First-principles data

HSE06 predicts that CaTiSiO5 (C2/c) has a theoretical energy band gap of 4.73 eV.